Computed values

Calculations on IrF6 on Ir(111) with 5.8 preadsorbed F atoms per nm² (1.03 nm² surface supercell) with rev-vdW-DF2 yield a shortest interfacial F–Ir bond, adsorbate F to surface Ir of 2.11 Å and a r_max(Ir–F), adsorbate-internal bonds of 2.01 Å.